Calculations on the thallium bismuth selenide TlBiSe2 (space group R-3m) (ε_biaxial = +2%, strain plane (0001) in the ordered-cell basis) with PBEsol yield a length of lattice vector a of 4.322 Å and a unit cell dimension c of 21.81 Å. Experiment gives unstrained TlBiSe2 (rhombohedral, R-3m) a = 4.24, c = 22.33 Å (hexagonal axes).